Computed values

Compound; System; Method; Remark; Result
(0001) face of β-Si3N4 carrying 6.0 Si–H and 6.0 NH per nm²; etch step (*N)2(*NH)SiH + HF(g) + NH3(g) → (*N)2(*NH)SiF + H2(g) + NH3(g) (HF replacing H, with NH3 as the proton's relay), 1.50 nm² surface cell; r2SCAN+rVV10; the saddle covers only part of the step; "Si-F distance at the transition state (a bond that the reaction forms) 1.68 Å; N-H distance at the transition state (a bond that the reaction forms) 1.01 Å; H-H distance at the transition state (a bond that the reaction forms) 0.97 Å; fluorine–hydrogen separation in the transition state for the bond that breaks 2.70 angstrom; nitrogen–hydrogen separation in the transition state for the bond that breaks 1.30 angstrom; silicon–hydrogen separation in the transition state for the bond that breaks 1.66 angstrom"
AlH2(iPr-amd) adsorbed on Al-terminated Ni2Al3(10-11); iPr-amd: N,N'-diisopropylacetamidinate; rev-vdW-DF2; this method missed its lab check on binding energies; "harmonic Gibbs free energy of adsorption at 10 Pa and 200 °C -0.49 eV; harmonic Gibbs free energy of adsorption at 10 Pa and 300 °C -0.15 eV; harmonic Gibbs free energy of adsorption at 10 Pa and 400 °C 0.19 eV"